When Zn3Hg2S4Te in Imm2 (-1.6% biaxial strain in the (001) plane) is calculated with DFT (r2SCAN), the a is 3.965 Å, the unit-cell parameter b is 4.003 Å, the c-axis lattice parameter is 29.47 Å, the D_calc is 6.058 g/cc, the average distance from each atom to its closest neighbor is 2.419 Å and the minimum distance from Te to its nearest neighbors is 2.585 Å.

We ran vdW-DF on C8H18N2O4 in C2/m (pressure: 1 GPa) and found that its electron effective mass is 3.08 m_0.